Formula	Symmetry	Case	Functional	Remark	Work function [eV]	lab value
BaSr2Zn	-	(110) film, about 8 Å thick (on the ordered crystal's own axes), with K for the outermost Ba	HSE12s+SOC	-	2.51	-
B4 Ca1 Nb1	-	(11-20) surface slab, approx. thickness 8 Å, Mg instead of the outermost Ca	HSE06	-	4.42	-
Ta4NbC4	I4/m	(001) surface, 4.4 Å film	PBEsol	-	3.54	-
(100) tetragonal Co1 Ir2 Mn1 surface	I-4m2	d_slab = 7.3 Å	LDA	-	4.98	-
Ge3 Te4	-	(001) surface slab, ~12 Å thick	HSE06	-	4.87	-
monoclinic V2O3 (vanadium trioxide)	C2/m	(100) surface, d_slab = 5.0 Å	HSE06	-	4.40	V2O3 (R-3c): work function = 4.9 eV (average for clean surface)
Hf2 Si1 Zn1	-	(010) surface slab, thickness ≈ 9 Å, indices referred to the ordered cell, Ga substituted for the outermost Zn	HSE06	-	4.09	-
(10-10) hexagonal As1 Mg2 Ni3 surface	P6_3/mmc	d_slab = 4.3 Å	r2SCAN	-	4.00	-
(110) tetragonal Ag3 Rh1 Zn4 surface	P4/mmm	d_slab = 10.8 Å	r2SCAN	-	4.57	-
(110) L21 TaCo2Al surface	-	d_slab = 8.3 Å	HISS	doubtful	4.85	-
TiMo3	Immm	(010) surface, 4.4 Å film	BEEF-vdW	-	4.55	-
MgIr4	I4/m	(110) surface, 17.2 Å film	r2SCAN+rVV10	-	5.21	-